DFT results

At the HSE06+D3 level, CO2-III (Cmce) (at 8 GPa) shows a calculated E_g^dir of 9.244 eV and a m_h* (harmonic average over directions) of 1.909 m_0.